Calculations on the (10-11) surface of ScTi3In3 [P63/m] (7.8 Å film) with r2SCAN+D3(BJ)-ATM (remark: doubtful: it includes the strain energy of another functional's geometry) yield a surface energy per unit area of 1.6 J/m^2.
Calculations on a 2D sheet of WSeTe [C2/m, #12] (2 layers) with HSE06+D3(BJ) yield a WF of 4.7 eV.
Calculations on intermetallic Ti2W [I4/mmm, #139] with r²SCAN yield an a-axis lattice constant of 3.225 Å and a c-axis length of 9.554 Å.
Calculations on a (100)-oriented MgH2OCl2 surface [Pnma, #62] (13.2 Å film) with r²SCAN yield a CBM depth below vacuum of 1.9 eV.